{"formula": "LaBiO3 (lanthanum bismuth oxide)", "sg": "R-3m, #166", "xc": "HSE06", "calculated band gap [eV]": 3.1}
{"formula": "Ba4Y2Cu5FeO14", "sg": "Cmmm, #65", "xc": "r2SCAN", "calculated band gap [eV]": 0.0}
{"formula": "Zn2SeS", "sg": "P-4m2", "xc": "an optimally tuned hybrid with spin-orbit coupling", "calculated band gap [eV]": 3.3}
{"formula": "Ba5SrFe4O12 (barium strontium iron oxide)", "sg": "Cmmm, #65", "xc": "r2SCAN+U", "calculated band gap [eV]": 2.2}